r2SCAN+SOC run on strontium lead telluride (SrPbTe2) (P4/mmm) finished: spin-splitting energy ΔE (VB) = 0.00 meV, valence-band spin-splitting coefficient α = 0.00 eV Å, spin splitting of the conduction band = 0.00 meV, conduction-band spin-splitting constant α = 0.00 eV Å
r2SCAN+rVV10 run on NaZn(OH)3·3H2O (P-1) finished: electron occupation of the 3d subshell per zinc atom = 9.9, DOS-weighted average of E − E_VBM over occupied Zn 3d states = -3.61 eV, electron occupation of the 2p subshell per oxygen atom = 5.1, DOS-weighted average of E − E_VBM over occupied O 2p states = -2.88 eV, electron occupation of the 1s subshell per hydrogen atom = 0.3, DOS-weighted average of E − E_VBM over occupied H 1s states = -6.16 eV
DFT (r2SCAN) run on Li3Tm2ScSe6 (C2/m) (remark: 4f levels left out) finished: theoretical electronic band gap = 1.85 eV
DFT (r2SCAN) run on sodium iridium cadmium hydride (NaIrCdH6) (F-43m) finished: rigidity modulus = 29.9 GPa, Young's modulus = 77.0 GPa, Poisson coefficient = 0.29, ρ = 6.61 g/cm3, B = 60.4 GPa, universal elastic anisotropy index = 0.00
DFT (r2SCAN) run on Hf2Ga3Al (Cmmm) finished: density of states at the Fermi level = 0.29 per eV per atom
DFT (r2SCAN) run on yttrium palladium indium silicide (Y2Pd4InSi3) (P-4m2) finished: ρλ along the worst axis = 15.1 ×10⁻¹⁶ Ω m²
DFT (r2SCAN) run on La3Y2 (R-3m) finished: volume-specific absorption cross-section σ_abs/V of a small sphere in H₂O (400–700 nm) = 16 μm²/μm³, volume-specific absorption cross-section σ_abs/V of a small sphere in H₂O (700–1350 nm) = 4.3 μm²/μm³
r2SCAN+rVV10 run on francium uranium selenide (Fr4USe5) (I4) finished: atomic volume = 41.2 Å³/atom
DFT (r2SCAN) run on lutetium aluminum oxide (LuAlO3) (Pnma) finished: electron DOS mass m_de = 0.73 m₀, conduction band effective density of states N_c at 300 K = 1.6e+19 cm⁻³, energy separation to the next conduction band = 0.18 eV, effective mass of holes = 3.4 m₀, m*_DOS,h = 4.1 m₀, hole effective density of states (Nv) at 300 K = 2.1e+20 cm⁻³
DFT (r2SCAN) run on tetragonal YPO4 finished: electron occupation of the 4d subshell per yttrium atom = 1.1, DOS-weighted average of E − E_VBM over occupied Y 4d states = -3.34 eV, electron occupation of the 3p subshell per phosphorus atom = 1.0, DOS-weighted average of E − E_VBM over occupied P 3p states = -5.04 eV, electron occupation of the 2p subshell per oxygen atom = 5.0, DOS-weighted average of E − E_VBM over occupied O 2p states = -2.60 eV
DFT (r2SCAN) run on Pt4AgZn5 (P4/mmm) finished: plasma energy = 6.99 eV, rms electron group velocity at E_F = 11.1 ×10⁵ m/s, ρλ = 12.1 ×10⁻¹⁶ Ω m², minimum unscreened plasma frequency = 6.49 eV, largest intraband plasma frequency = 7.89 eV, product of resistivity and electron mean free path along the most favourable axis = 10.7 ×10⁻¹⁶ Ω m²
r2SCAN+rVV10 run on TeSe2 (P2_1/c) finished: minimum Se–Se interatomic distance = 2.38 Å, shortest Te–Se bond length = 2.60 Å